DFT results

Calculations on Mg₂ZnSe₂S [Cmc2₁, orthorhombic] with r2SCAN yield a cell volume per atom of 23.8 A^3/atom.